monoclinic HfSn<sub>3</sub>S<sub>4</sub>Se<sub>2</sub>Te<sub>2</sub> (Cm, No. 8), (001) in-plane biaxial strain of -1.6%
functional: r2SCAN+D3(BJ)
d<sub>max</sub> from Sn to its first coordination shell: 2.893 Å
strain along the (001) plane normal: 0.853 %